{"formula": "C", "sg": "Fd-3m", "case": "H on C's site, charge +1, H relaxed off the site", "xc": "DFT-r2SCAN", "closest H···C contact distance among C atoms adjacent to H or to its site before relaxation [Å]": 1.05, "H–C stretching force constant for the nearest C among the neighbors of H and of its initial site [eV/Å²]": 35.3, "H–C distance for the 2nd to 4th nearest C atoms among the neighbors of H and of its initial site [Å]": 2.00, "radial force constant for the 2nd to 4th shortest H–C contacts (counting C atoms neighbouring H or its unrelaxed site) [eV/Å²]": 1.2}
{"formula": "monoclinic Ga1 In1 O4 Zn1", "sg": "P2/m, #10", "case": "N_i defect, cation-ordered cell, minimum-energy defect configuration for every charge state", "xc": "DFT-r2SCAN", "remark": "the supercell may bias an open shell's anisotropy; not checked against measurements", "biaxial strain coefficient of the formation energy ((001) plane, tensile strain positive) in charge state +2, Fermi energy at the valence-band maximum [meV/%]": 31, "∂E_form/∂ε for [100] uniaxial loading with free lateral relaxation, tensile strain positive, charge +2, Fermi energy at the VBM [meV/%]": -81}
{"formula": "rearranged form of amorphous SiO2 with F", "case": "one impact of a neutral 5 eV H atom, incident along the normal, on a line that passes 0.56 Å from F 1.4 Å below the top and 0.92 Å from Si 2.3 Å below the top, slab at 0 K, at the moment of the greatest force on the projectile", "xc": "DFT-r2SCAN", "remark": "not checked against measurements; one trajectory, not a mean; a learned potential made the glass", "PE vs. resting slab + distant projectile [eV]": 3.70}
{"formula": "amorphous In-Ga-Zn oxide (In:Ga:Zn = 2:2:1)", "case": "In atom (bonded to 6 O; to 5 O without the defect; 2.89 Å from the defect) at interstitial H (charge -1; as a hydroxyl; nearest metals Zn at 2.3 Å, Ga at 2.4 Å, Ga at 2.4 Å, In at 2.8 Å and In at 2.9 Å)", "xc": "LAK on r²SCAN geometries", "remark": "such values missed their lab check, which had only other elements; a learned potential made the glass; it may ionize in a larger cell; metals trap two of the electrons, and in HSE06 such forms are almost never as stable as charge +1", "¹¹⁵In nuclear quadrupole coupling constant (C_Q) [MHz]": -203}
{"formula": "bare (010) surface of NiSi (space group Pnma, b < a and b < c)", "case": "F atom (bonded to Si of the surface) of reacted CH2F2 (split into CH2F (on Si) and F (on Si)), surface coverage 0.89 nm⁻²", "xc": "RPBE ΔSCF on r²SCAN+rVV10 geometries", "remark": "not checked against measurements; the thin slab distorts; the surface is metastable, as it has a lower form; other products may be lower", "F 1s XPS chemical shift referenced to F bonded to C in the free CH2F2 molecule after addition of the adsorbate-free surface's work function [eV]": -4.04}
{"formula": "4H-SiC", "case": "Vac_Si-F_i, 4H polytype, charge -1, spin 1, on the hexagonal site of Si, about Cs symmetry, nucleus: Si with 4 C at 1.82 to 1.90 Å, 1.82 Å from the atom with the most spin, mean of 4 alike", "xc": "r²SCAN on HSE06 geometries", "remark": "the isotropic part lacks core polarization", "²⁹Si isotropic hyperfine coupling constant [MHz]": 12.2, "anisotropic ²⁹Si hyperfine constant b (A∥ = a + 2b) [MHz]": 0.24}
{"formula": "Σ79 (10 7 3)[-111] symmetric tilt grain boundary in bcc W", "xc": "RPBE", "remark": "the same calculation in r2SCAN missed its lab check", "grain boundary formation energy [J m-2]": 2.440}
{"formula": "baddeleyite-type HfO2", "case": "Al_Hf-H_i, in the q = 0 charge state", "xc": "DFT-r2SCAN", "remark": "such values missed their lab check, which had only other elements", "initial-state chemical shift of the hafnium 4f binding energy for one atom 3.1 Å from the centre of the defect, referenced to the perfect lattice [eV]": -0.05, "initial-state chemical shift of the hafnium 4f binding energy for one atom 3.3 Å from the centre of the defect, referenced to the perfect lattice [eV]": 0.24, "initial-state Hf 4f core-level binding-energy shift relative to the perfect crystal (single atom 3.8 Å from the defect center, lower value of the 2 inequivalent sites at that distance) [eV]": -0.17, "initial-state Hf 4f core-level binding energy shift relative to the pristine crystal for an atom 3.8 Å from the defect center (higher value of 2 inequivalent site types at that distance) [eV]": 0.01}
{"formula": "Si(100)-(2×1):H with one H bonded to each Si of every dimer", "case": "band of the symmetric C-H stretch of CH2 bonded to two C (mixed with the symmetric C-H stretch of CH2 bonded to C and Si; one mode per cell) at the reacting site after the step Si-H* + Si(nPr)(OMe)3 → Si-Si(nPr)(OMe)2* + MeOH, 1.2 nm² supercell", "xc": "rev-vdW-DF2", "remark": "the product may have lower forms", "harmonic frequency [cm-1]": 2900}
{"formula": "splitting of CH3NCH* into CH3N* and CH* on the RuAl(100) surface with aluminum as the outermost layer", "xc": "rev-vdW-DF2", "C-N bond length in the transition state (breaking bond) [Å]": 2.30, "absolute value of the transition-state imaginary frequency, frozen slab [cm-1]": 288, "Q_ads^TS (Bader, net) [e]": -2.64, "zero-point energy correction to the forward activation energy [eV]": -0.15}
{"formula": "dissociative electron ionisation of an isolated SnF3(NH2) molecule into SnF2(NH2)⁺, atomic fluorine and 2 outgoing electrons", "xc": "CCSD(T)//ωB97X-D3(BJ)", "remark": "not checked against measurements; a structure keeps a stray imaginary mode", "0 K thermochemical threshold energy [eV]": 13.53}
{"formula": "gaseous Y(NH2)3⁺", "case": "doublet, cation of: triamidoyttrium", "xc": "ωB97X-D3(BJ)", "shortest center-to-ligand Y-N distance [Å]": 2.075, "largest Y–N separation between centre and ligand [Å]": 2.209, "minimum N-Y-N angle [degrees]": 72, "largest angle subtended at Y by two N atoms [degrees]": 108}
{"formula": "non-crystalline In–Ga–Zn oxide with [In]:[Ga]:[Zn] = 1:3:6", "case": "O atom (bonded to 2 Ga and 1 Zn; 3.22 Å from the defect) at interstitial H (charge +1; as a hydroxyl; nearest metals Ga at 2.4 Å, In at 2.6 Å, In at 2.6 Å, Zn at 2.7 Å and Zn at 2.9 Å)", "xc": "DFT-r2SCAN", "remark": "such values missed their lab check; a learned potential made the glass", "nuclear quadrupole coupling constant C_Q of ¹⁷O [MHz]": 5.01, "η_Q": 0.65}
{"formula": "gaseous Mo(NtBu)2(NH2)⁻", "case": "singlet, anion of: amidobis(tert-butylimido)molybdenum", "xc": "ωB97X-D3(BJ)", "charge on the Mo atom from Hirshfeld population analysis (HPA) [e]": 0.31, "Hirshfeld charge on each tert-butylimido ligand [e]": -0.52, "net Hirshfeld charge on the amido (NH2) group [e]": -0.27}
{"formula": "hexagonal Os", "sg": "P63/mmc, #194", "case": "free-standing 3.09 nm thick (10-10) film, 26-atomic-layer slab, Os termination on both sides, each cut 0.79 Å above the adjacent layer, 300 K, current ∥ [1-210]", "xc": "RPBE on rescaled r²SCAN geometries", "remark": "not checked against measurements; functionals differ widely on its moments", "width-normalised Sharvin conductance G_Sh/W [G₀/nm]": 44.2, "ballistic conductance per unit area [×10¹⁵ S/m²]": 1.10, "ballistic G/A as a fraction of the bulk value": 0.942, "σ/σ_bulk in the constant relaxation time approximation with τ = τ_bulk": 0.800, "G↑/(G↑ + G↓) in the ballistic limit (↑ = majority spin) [%]": 51}
{"formula": "self-trapped holes (a peroxide at charge +2) in amorphous In-Ga oxide (In:Ga = 1:1)", "case": "on atoms within a few Å of an O site at the top of the valence band, originally bonded to In at 2.00 Å, In at 2.04 Å", "xc": "DD-PBE0", "remark": "a learned potential made the glass; not checked against measurements, and a related check on crystals missed; a single hole may be bound too weakly; one site in one model; includes a lasting rearrangement of the glass", "effective Hubbard correlation energy U of the defect [eV]": -0.50}
{"formula": "cassiterite (SnO2)", "case": "Sb_Sn defect, direction-averaged, defect charge +1, carrier-phonon scattering not included", "xc": "PBEsol (partly with r²SCAN force constants) + T-matrix and Boltzmann transport", "remark": "the same calculation in r2SCAN missed its lab check on dopants that give free carriers; the defect's scattering is probably a little low", "threshold defect concentration (10% decrease in lattice thermal conductivity κ_lat, 300 K) [cm⁻³]": 2.8e+20}
{"formula": "homogeneous gas reaction in which NbBr5 and AlCl3 swap ligands to yield NbBr4Cl and AlBrCl2", "xc": "ωB97M-V//ωB97X-D3(BJ)", "remark": "not checked against measurements", "enthalpy change of the reaction at 298 K [kJ mol⁻¹]": -0.1, "Gibbs free energy of reaction at 100 °C and 1 bar [kJ mol⁻¹]": -6.2, "Gibbs free energy of reaction at 200 °C and 1 bar [kJ mol⁻¹]": -7.9, "Gibbs free energy of reaction at 300 °C and 1 bar [kJ mol⁻¹]": -9.7, "Gibbs free energy of reaction at 400 °C and 1 bar [kJ mol⁻¹]": -11.5}
{"formula": "non-crystalline In–Ga–Zn oxide with [In]:[Ga]:[Zn] = 4:1:1", "case": "H atom (of a hydroxyl; nearest O at 0.982 and 1.84 Å; its O has In at 2.16 Å (which has 5 O), In at 2.18 Å (5 O)) at an O vacancy holding two H (charge +2; as one H on metal and a hydroxyl; the missing O was bonded to 3 In and 1 Ga; nearest metals In at 2.2 Å, In at 2.2 Å, In at 2.3 Å, Ga at 2.4 Å and In at 3.1 Å)", "xc": "HSE06 on r²SCAN geometries", "remark": "such values missed their lab check, which had only other elements; a learned potential made the glass", "NQCC C_Q for ²H [MHz]": 0.239, "η_Q": 0.10}
{"formula": "aqueous cleavage of the Si-H bond of Si(SiH3)(NH2)(OH)-H (a cluster model of silicon with nitrogen) by HF", "case": "extra explicit waters: 3, etchant: 1 M, mechanism: associative, path: alternative to the lowest found", "xc": "LC-ωPBE-D3(BJ)/SMD//B3LYP-D4", "remark": "this method missed its lab check", "Δ‡G at 25 °C (greatest increase from the reactants or any preceding local minimum) [kJ mol⁻¹]": 105.5}
{"formula": "gas-phase dissociation Ga(MeCp)Me⁺ → GaMe⁺ + MeCp", "xc": "ωB97M-V//ωB97X-D3(BJ)", "remark": "not checked against measurements", "D(0 K) [eV]": 3.71}
{"formula": "cyclo[CH(Si)CHCHCHCH] adsorbed on Sc/Si-terminated ScSi(010) (axes c < a < b)", "xc": "RPBE//rev-vdW-DF2", "remark": "the same calculation in rev-vdW-DF2 missed its lab check; some starts fell apart, so it may be short-lived", "formation energy w.r.t. SiH4(g) + CH4(g) + H2(g) [eV]": 6.35}
{"formula": "bare Ru(0001) surface", "case": "reaction [C6H17N2Si]* + HfCl4 → Cl* + [C6H17N2Si]HfCl3* at a full inhibitor layer of bis(dimethylamino)dimethylsilane (bound by SiMe2(NMe2)2 → SiC6H17N2* + ½ H2; 1.9 per nm²), 1.57 nm² surface unit cell", "xc": "rev-vdW-DF2//r²SCAN+rVV10", "remark": "not checked against measurements; from a constrained structure, not a true saddle; the constraint may raise the top", "E_TS − E(separated reactants) [eV]": 0.41, "transition-state energy relative to the adsorbed state [eV]": 1.04}
{"formula": "amorphous In-Zn oxide (In:Zn = 1:1)", "case": "Zn atom (bonded to 4 O at 1.92 to 2.16 Å), defect-free, quenched sample 4", "xc": "r²SCAN with semicore states", "remark": "such values missed their lab check; a learned potential made the glass", "⁶⁷Zn C_Q [MHz]": 26.4}
{"formula": "gas-phase dissociation AlMe2(PH3) → AlMe(PH3) + CH3", "xc": "B2GP-PLYP-D3(BJ)//ωB97X-D3(BJ)", "remark": "not checked against measurements", "bond dissociation energy at 0 K [eV]": 2.13}
{"formula": "the reaction SiBr2N(CH3)2* → SiBrN(CH3)2* + Br* on Si-terminated NbSi2(10-12)", "xc": "r²SCAN+rVV10//rev-vdW-DF2", "remark": "not checked against measurements", "reaction energy at infinite separation of the adsorbed species [eV]": -0.55}
{"formula": "zinc blende Si0.5Ge0.5", "case": "Cu_Si defect, an ordered alloy, charge -2, spin 1/2, about Cs symmetry, nucleus: Ge with 1 Cu at 2.32 Å and 3 Si at 2.37 to 2.42 Å, 3.72 Å from the atom with the most spin, mean of 2 alike", "xc": "DD-PBE0 on HSE06 geometries", "Voronoi spin population of the atom [electrons]": 0.058}
{"formula": "free pair of neutral helium and strontium atoms", "case": "interaction energy as a fraction of the bare internuclear repulsion, lowest state identified", "xc": "scalar-relativistic r²SCAN", "remark": "not checked against measurements", "screening function φ(2.2 Å)": 0.00123, "screening function φ(2.4 Å)": 0.000957, "screening function φ(2.6 Å)": 0.000781, "screening function φ(2.8 Å)": 0.000646, "screening function φ(3 Å)": 0.000530, "screening function φ(3.25 Å)": 0.000405}
{"formula": "gallium-doped Hf0.5Zr0.5O2, monoclinic P21/c polymorph, 6.25% cation-site substitution, 1.56% of O sites vacant as compensation", "case": "epitaxial constraint: polar phase (001), biaxial strain +3%, orientation of lowest energy for this phase, 1 SQS, Hf15Zr15Ga2O63", "xc": "DFT (LDA)", "remark": "not checked against measurements", "ε_r^S (static, mean)": 18.6, "clamped out-of-plane static permittivity, with the long and twofold axes both in the film plane": 20.4, "mean electronic dielectric constant": 5.05, "lowest principal clamped static permittivity ε^S": 16.1, "intermediate principal low-frequency dielectric constant at constant strain, ionic plus electronic": 19.3, "largest eigenvalue of the static dielectric tensor at fixed strain": 20.6}
{"formula": "hexagonal Al3 Zr4", "sg": "P6/mmm, #191", "xc": "RPBE + Boltzmann transport", "remark": "the same calculation in r2SCAN missed its lab check", "ρ_ph along the a axis at 373 K [uOhm cm]": 44.3, "ρ_ph along the c axis at 373 K [uOhm cm]": 21.4, "direction-averaged phonon-limited resistivity at 373 K [uOhm cm]": 32.7}
{"formula": "an isolated pair of neutral Ir atoms", "case": "lowest electronic state found", "xc": "scalar-relativistic r²SCAN", "energy of the HOMO with the atoms 0.45 Å apart [eV]": -4.60, "energy of the HOMO with the atoms 0.5 Å apart [eV]": -3.43, "energy of the HOMO with the atoms 0.6 Å apart [eV]": -4.04, "energy of the HOMO with the atoms 0.7 Å apart [eV]": -4.68, "energy of the HOMO with the atoms 0.8 Å apart [eV]": -5.29, "energy of the HOMO with the atoms 0.9 Å apart [eV]": -5.30}
{"formula": "CHBr2⁻ formation by gas-phase elimination of atomic Br from CHBr3⁻", "xc": "ωB97M-V//ωB97X-D3(BJ)", "remark": "not checked against measurements", "D(0 K) [eV]": 1.85}